Calculated properties

AsBa4I5 (C2/m) was studied in LDA, where its calculated band-gap energy equals 1.56 eV.

Cu2Ga2ScZr (P-6m2) was studied in PBEsol (remark: without LO-TO splitting), where its highest Γ-point phonon frequency equals 247 cm-1.